Calculated properties

compound  symmetry  theory  result
Sb2O3  Pccn  PBEsol  hole mass (harmonic mean over directions) 0.845 m_e
cubic K₃SbTe₄  I-43m, no. 217  PBE  hole mass (harmonic mean over directions) 0.913 m_e
wurtzite aluminum phosphide  -  LDA  hole mass (harmonic mean over directions) 0.447 m_e; shear modulus (Hill average) 45.49 GPa; Young's modulus (Hill average) 116.8 GPa; elastic constant C11 157.6 GPa; elastic constant C12 63.69 GPa
rhombohedral yttrium orthoaluminate  R-3c, no. 167  PBEsol  hole mass (harmonic mean over directions) 0.924 m_e